Computed values

Ga₃YAs₂N₂ [Pmm2] by PET-MAD-S 1.6 (machine-learned potential) → energy of mixing from YGa3N4 and YGa3As4 in the Pmm2 structure 131.1 meV/atom